Computed values

Task: estimate the r2SCAN ΔSCF result for the Mg-Al pair (Mg_Zn–Al_Zn) in monoclinic InGaZnO4 (P2/m) (Ga and Zn ordered in rows, charge +1, atom: O with 1 Al at 1.79 Å, 1 Ga at 1.92 Å and 1 Mg at 2.00 Å, 1.8 Å from the defect) (remark: such values missed their lab check).
Answer: O 1s core-level shift relative to the same site in the perfect crystal 0.60 eV, ΔEB(O 1s) relative to the perfect-crystal O site average 0.68 eV, initial-state contribution to the O 1s core-level shift relative to the same site in the perfect crystal 0.17 eV and core-hole screening component of the oxygen 1s XPS chemical shift vs. the same crystallographic site in the defect-free crystal 0.43 eV

Q: What does r2SCAN ΔSCF on r2SCAN+rVV10 geometries give for an O atom (in C4H10AlO4; bonded to O and C; accepting an H bond from O) of the adsorbed product of the step O-AlMe(OiPr)* + O3 → O-Al(OiPr)(CH2-OOOH)* (earlier: AlMe2(OiPr) monomer binds at O-H and loses Me as CH4) on (101) face of alpha-cristobalite SiO2 carrying 4.9 hydroxyls per square nanometre as single silanols (adsorbed at a surface density of 0.61 × 10¹⁴ per cm²) (remark: not checked against measurements; the product may have lower forms)?
A: The O 1s core-level shift with respect to O bound to another O in gaseous O3 is -1.75 eV, the O 1s XPS shift, initial-state part (ref. O bonded to O in O3 gas) is -0.21 eV and the final-state term of the O 1s CLS (ref. O bound to O in gas-phase O3) is -1.54 eV.